DFT results

According to r2SCAN+rVV10, polar orthorhombic (Pca21) HfO2 with Al on 6.25% of the cation sites and Ta on 6.25% of the cation sites (clamped to the polar phase's (001) plane at +2% biaxial strain, in its own lowest orientation, one quasi-random Hf28Al2Ta2O64 cell) (remark: not checked against measurements) has a computed Eg (counting any defect levels) of 4.32 eV.

At the HSE06 on r2SCAN+rVV10 geometries level, polar orthorhombic (Pca21) HfO2 with Al on 12.5% of the cation sites and compensating vacancies on 3.12% of the O sites (Hf28Al4O62 SQS (one configuration), (001) film strained biaxially by -2%, collective polarization reversal, anions crossing the cation planes, Pbcm-mediated) (remark: a more distorted form of the stress-free polar phase is lower) shows a computed Eg (at the transition state) of 4.76 eV.

According to HSE06 on r2SCAN+rVV10 geometries, polar orthorhombic (Pca21) Hf0.25Zr0.75O2 with Ba on 3.12% of the cation sites and compensating vacancies on 1.56% of the O sites (stress-free, one SQS (Zr24Hf7BaO63), homogeneous switching, polar layers become spacers and spacers become polar) has a computed Eg (at the transition state) of 5.37 eV.

At the HSE06 on r2SCAN+rVV10 geometries level, a bilayer of GaSe-type Ga2SeTe (Te-Ga-Ga-Se from the bottom) on ZrSe2 in AbC BccB stacking (anion positions in capital letters, lowest plane first, strained to remove the lattice mismatch) (remark: not checked against measurements) shows a computed Eg of 0.40 eV.

At the HSE06 on r2SCAN+rVV10 geometries level, wurtzite Zn0.67Mg0.33O with Ce on 4.17% of the cation sites and compensating vacancies on 4.17% of the cation sites (stress-free, one quasi-random Zn28Mg16Ce2O48 cell) (remark: this method missed its lab check) shows a computed Eg (counting any defect levels) of 3.26 eV.

At the HSE06 on r2SCAN+rVV10 geometries level, AlN:Ca,Zr (8.33 and 8.33 cat%, respectively), layered hexagonal structure with the layers fixed flat (on a wurtzite-phase (0001) template at +3% epitaxial strain, single quasirandom Al40Ca4Zr4N48 supercell) (remark: this method missed its lab check) shows a computed Eg (counting any defect levels) of 2.67 eV.

At the HSE06 on r2SCAN+rVV10 geometries level, perovskite SrZrO3 with 2 Na substituting for Sr and 1 O vacancy per 8 formula units (configuration: lowest-energy found, stress: none, space group: Pm) (remark: not checked against measurements) shows a computed Eg of 4.38 eV.

At the HSE06 on r2SCAN+rVV10 geometries level, monoclinic (P21/c) HfO2 with La on 6.25% of the cation sites, compensating vacancies on 1.56% of the O sites and uncompensated vacancies on 3.12% of the O sites (stress-free, one quasi-random Hf30La2O61 cell) (remark: not checked against measurements) shows a computed Eg (counting any defect levels) of 1.20 eV.